SiO2(101) (α-cristobalite, 4.9 single silanols/nm²), band of the O-H stretch of OH bonded to Hf (the 3rd highest in wavenumber of 3 such; one mode per cell) at the reacting site before the step Hf-O-H* + InMe3 → Hf-O-InMe2* + CH4 (earlier: HfCl4 binds at O-H and loses Cl as HCl, then H2O replaces the grafted group's Cl with OH, releasing HCl (three times)), A_cell = 1.6 nm² / rev-vdW-DF2 (remark: not checked against measurements) / surface-normal component of the infrared intensity per cell: 18 km/mol